We ran DFT (LDA) on rosiaite-type SrSb2O6(10-11) surface (t_film = 10.5 Å) and found that its electron affinity is 5.21 eV.
When a neutral O vacancy (site 3 of 3) in B-Ta2O5 [C2/c] (28-atom cell, Ta-rich) is calculated with DFT-PBEsol, the formation energy is 2.37 eV.
When Sn3GeO8 [Cmmm] is calculated with DFT-HSE06, the calculated band gap is 2.74 eV.
When MgZnSi2N4 [Pc] is calculated with BLYP, the volume is 11.1 Å³/atom.